According to r2SCAN meta-GGA, vacancy-mediated migration of calcium in hexagonal NbN (space group P-6m2, no. 187) (substitutional on the Nb site, paired with V_Nb) (remark: this method missed its lab check; a structure wasn't relaxed in its final electronic state) has an extrinsic diffusion activation energy (fixed vacancy concentration) of 2.35 eV.
According to r²SCAN+rVV10, the ligand transfer F* + Ga(NMe2)3 → NMe2* + GaF(NMe2)2, which hands NMe2 to a top In atom (originally bonded to 6 F) on InF3(01-12) facet (1.17 nm² surface cell) (remark: the saddle may be that of another motion) has a nitrogen-indium distance in the transition-state geometry, for the bond that forms of 2.09 Å, a gallium-fluorine distance in the transition-state geometry, for the bond that forms of 1.80 Å, a Ga-N separation at the saddle point (bond broken in the reaction) of 3.83 Å and a lower bound on the imaginary-mode wavenumber of the transition state of 37 cm-1.
According to ωB97M-V//ωB97X-D3(BJ), the gas-phase dissociation Zr(NMe2)3(O2CH) → Zr(NMe2)2(O2CH) + NMe2 (remark: not checked against measurements) has a bond dissociation energy (BDE) at 0 K of 3.77 eV.
At the transition-state theory on r²SCAN+rVV10 level, a single O adatom on Mg(0001) (remark: this method missed its lab check on barriers) shows a rate constant k_hop(25 °C) per path, easiest direction of 0.012 s⁻¹, a rate constant k_hop(100 °C) per path, easiest direction of 12 s⁻¹, a rate constant k_hop(250 °C) per path, easiest direction of 36000 s⁻¹ and a rate constant k_hop(400 °C) per path, easiest direction of 3e+06 s⁻¹.
At the r²SCAN+rVV10 level, the reaction O-H* + Ni(acac)2 → O-Ni(acac)* + Hacac (first ligand exchange) on hydroxylated α-Al2O3(0001) with 15.3 bridging OH/nm² (1.37 nm² surface cell) (remark: this method missed its lab check on barriers; a spin crossing wasn't calculated) shows a relative energy of the transition state (zero = separated reactants) of -0.69 eV and an Ea,rev (from adsorbed products) of 0.31 eV.
According to r2SCAN meta-GGA, an As dangling bond (backed by two Ga and one As) near the interface of Al2O3 on As-terminated GaAs(001) (1.2 Å into the GaAs from interface 1, the upper As-terminated (001) face of GaAs against Al2O3, total charge 0, reaction: As• + H2O → As-OH + H) (remark: one path at one site in one model; the released atom ends up bonded, not free; not checked against measurements) has a forward activation energy of 0.86 eV, a back-reaction barrier, Eb,rev of 0.97 eV and a total-energy change from initial to final state of -0.11 eV.
At the r²SCAN+rVV10 level, anatase TiO2 (101) (bulk I41/amd, free-standing slab, 6 cation layers) (2 Y_Ti and 1 V_O in a bare 2×1 cell of 39 Å², dopants in the first subsurface cation layer) (remark: not checked against measurements; the k-mesh can miss a band edge) shows a vacuum level on the side nearer the dopants minus the valence band edge energy of 7.24 eV, an IP (far surface) of 7.70 eV, an electron affinity of the surface near the dopants of 4.49 eV, an EEA at the face opposite the dopant side of 4.95 eV and a computed bandgap (counting any surface states) of 2.75 eV.
According to B3LYP-D4/C-PCM, the second saddle point along the reaction path for Zr–O bond rupture by HF in water-solvated Zr(OH)2F-OZr(OH)3 (cluster model for ZrO2) (3 further explicit waters, etchant at 1 mol/L, a path on which the metal first binds the new group; at this point: 2 H transfers) has a Zr-O bond distance (bond to the leaving group) of 2.023 Å and a magnitude of the unstable-mode frequency of 686 cm-1.
At the r²SCAN ΔSCF on r²SCAN+rVV10 geometries level, an S atom (in SH; bonded to H, and to Si of the surface) of reacted H2S (split into SH (on Si) and H (on C)) on non-passivated (11-20) surface of 4H-SiC (adsorption density 0.93 nm⁻²) (remark: its lab check passed, but had no case like this; other products may be lower) shows a S 2p3/2 binding energy (referenced to the vacuum level of the adsorbate-free surface, calibrated to one measured line) of 167.12 eV.
According to LAK on r²SCAN geometries, an In atom (bonded to 5 O; 2.64 Å from the defect) at interstitial H (charge -1; as a hydroxyl; nearest metals Zn at 2.2 Å, In at 2.3 Å, In at 2.4 Å, In at 2.6 Å and Zn at 2.7 Å) in amorphous In-Zn-O with In:Zn = 2:1 (remark: such values missed their lab check, which had only other elements; a learned potential made the glass; it may ionize in a larger cell; metals trap two of the electrons, and in HSE06 such forms are almost never as stable as charge +1; includes a lasting rearrangement of the glass) has an indium-115 quadrupolar coupling C_Q of 161 MHz.
According to r2SCAN meta-GGA, an O atom (bonded to 4 In; 2.89 Å from the defect) at interstitial H (charge -1; as H on metal; nearest metals In at 1.7 Å, In at 2.5 Å, In at 3.1 Å, In at 3.3 Å and In at 3.4 Å) in amorphous In-Zn-O with In:Zn = 5:1 (remark: such values missed their lab check; a learned potential made the glass; usually not the lowest form at this charge; includes a lasting rearrangement of the glass) has a NQCC C_Q for ¹⁷O of 3.62 MHz and an asymmetry parameter of the nuclear quadrupole interaction of 0.32.
At the dielectric-dependent r²SCAN hybrid on r²SCAN geometries level, substitutional Be on the Ga site at a perfect screw dislocation in cubic GaAs (space group F-43m, no. 216) (Burgers vector 1/2⟨110⟩, line along ⟨110⟩, core structure: glide set, reconstructed with a double period, one defect per 16.0 Å of line) (remark: the same calculation in r2SCAN missed its lab check in Si) shows a binding energy to the dislocation in charge state -1 (positive = attractive) of 0.14 eV.
At the PBEsol on r²SCAN geometries level, Cd impurity in cubic NiSi2 (space group Fm-3m, no. 225) (rich limits from the elemental reference phases or the onset of spontaneous vacancy formation, neglecting secondary compound phases) (remark: not checked against measurements) shows an activation energy for interstitial diffusion at equilibrium under Ni-rich conditions, referenced to the most stable site of 6.15 eV and an activation energy for interstitial diffusion at equilibrium under Si-rich conditions, referenced to the most stable site of 5.47 eV.
At the B3LYP-D4/C-PCM level, the first intermediate in the aqueous cleavage of the Si-H bond of SiH(CH3)2-H (a cluster model of hydrogen-rich SiC or SiCO) by F⁻ (3 further explicit waters, etchant at 1 mol/L, associative path; at this point: adduct) (remark: a structure keeps a stray imaginary mode) shows a Si-H bond distance (bond to the leaving group) of 1.558 Å, a new-bond length d(Si–F) of 2.183 Å and an angle between the newly formed bond and the leaving-group bond of 171 °.
At the RPBE on r²SCAN geometries level, the point defect Re_i in hexagonal Ti2AlC (space group P63/mmc, no. 194) (remark: not checked against measurements) shows a dissolution energy of Re, referenced to bulk Re of 1.74 eV.
According to r2SCAN meta-GGA, the point defect H_i in cubic Y2O3 (overall spin moment 0 μB when the defect charge is +1, 1 μB when it is 0) (remark: one charge is never the lowest (negative U); the host also self-traps holes; such values missed their lab check) has an emission FWHM at 0 K for hole capture in charge state 0 of 0.55 eV.
At the TASK on r²SCAN geometries level, Fd-3m diamond containing 1.4×10²¹ cm⁻³ of substitutional Te (0.781% of all C sites) (regular array of uncharged dopant atoms, r2SCAN-optimized cell of the undoped host, site point group 3m, spin-orbit effects omitted) (remark: not checked against measurements; another form is close in energy, and other methods may prefer it) shows a VBM energy of the doped crystal relative to the pristine VBM, after alignment at the host cores of 0.045 eV, a valence-band-edge spectral weight after doping of 94 % and a VBM weight on Te of 3.2 %.
According to r2SCAN meta-GGA, a near-interface Ge vacancy in SiO2/Si0.75Ge0.25(001) (Si0.75Ge0.25 pseudomorphic to Si) (depth 4.7 Å into Si0.75Ge0.25 measured from interface 2, site with 1 Ge and 3 Si bonding partners, Fermi energy at the Si0.75Ge0.25 VBM, μ_Ge referenced to Ge) (remark: one site in one model; a nearby site is lower; a lower state of another sort isn't counted; not checked against measurements) has a defect formation energy in charge state 0 of 3.48 eV.
According to r2SCAN meta-GGA, a Ga atom (bonded to 5 O; 3.97 Å from the defect) at an O vacancy with one H 3.4 Å away (charge -1; as H on metal; the missing O was bonded to 3 In and 1 Zn; the metals nearest to the vacant site are Ga at 1.6 Å, In at 1.7 Å, In at 2.4 Å, Zn at 3.0 Å and In at 3.6 Å) in amorphous InGaZnO_x (In/Ga/Zn molar ratio 2/1/1) (remark: not checked against measurements; a learned potential made the glass; metals trap two of the electrons, and in HSE06 such forms are almost never as stable as charge +1; without the cell's charged background, about 0.2 eV higher per unit of positive charge; with the core hole its sign may differ) has a Ga 1s binding energy shift without final-state effects, relative to the Ga average in the defect-free film of 0.22 eV and an initial-state Ga 1s core-level binding energy shift relative to the same atom in the defect-free structure of 0.00 eV.
According to DD-r²SCAN, the point defect Au_Ga in CuAu-I ordered InGaAs2 (overall spin moment 0 μB when the defect charge is 0, 1 μB when it is -1) (remark: the spin is unsure; such values missed their lab check) has a vertical luminescence energy for conduction-band electron capture, initial defect charge 0 of 0.24 eV, a vertical photoionization energy for electron emission from charge state -1 of 0.39 eV, a vertical emission energy for radiative hole capture at charge state -1 of 0.26 eV and a vertical optical transition energy for hole ionization at q = 0 of 0.41 eV.
According to PBEsol on rescaled r²SCAN geometries, (100) cleavage with C replacing N atoms at the fracture plane in cubic TiN (space group Fm-3m, no. 225) (C sheet, 2.79 per nm² or 1 per 4 primitive cells of the plane, charge-balanced cell, separation between atomic planes 2.12 Å apart, outermost atoms Ti and N on either side) (remark: not checked against measurements) has an E_seg per C atom (bulk → relaxed cleavage surface, negative values weaken cohesion) of 0.21 eV, a relaxed (W_sep − W_sep,pure)/W_sep,pure of 3.2 % and a Griffith work of fracture after relaxation (both fracture surfaces together) of 3.07 J/m².
At the RPBE level, an O₂Si≡Si• centre near the SiO2/Si(001) interface, model 2 (0.9 Å into the amorphous SiO2 from interface 1, total charge 0, reaction: Si-Cl + H2O → Si-OH + HCl) (remark: one path at one site in one model; not checked against measurements) shows an energy of the reaction's starting structure, taking the isolated uncharged passivated site plus H2O in vacuum as zero of 0.28 eV, an energy of the activated complex (ref. charge-neutral passivated site alone and free H2O) of 1.84 eV and a product-state energy referenced to the isolated neutral passivated defect and gaseous H2O of 0.14 eV.
At the LDA on r²SCAN+rVV10 geometries level, a shorted capacitor of wurtzite Al0.67Sc0.33N (0001) between Mo(110) electrodes (8 cation planes thick, ordered alloy with zigzag chains of the rarer cation, bcc Mo strained to fit the film, abrupt single-domain model, with Pt in place of the metal of the electrode's first plane at its top interface, polarized toward the top interface) (remark: the same calculation in HSE06 missed its lab check; an electrode reconstructed) shows an electron barrier height for polarization directed away from the interface of 0.77 eV, an electron barrier Φe at the interface with positive bound polarization charge of 1.29 eV, a hole Schottky barrier height with polarization pointing away from the interface of 2.05 eV and a depth of the valence-band maximum below the electrode Fermi level (P toward the interface) of 1.53 eV.
According to rev-vdW-DF2//r²SCAN+rVV10, the removal of one surface atom as SiF2(g) on pristine (2×2) adatom–rest-atom Si(111) slab after HF adsorption at 3.9 per nm² (1.53 nm² surface cell) (remark: not checked against measurements; a rebuilt layer, which a real surface needn't reach; an upper bound) has a removal energy of the most easily removed site found, with surface species providing any ligands of 2.14 eV.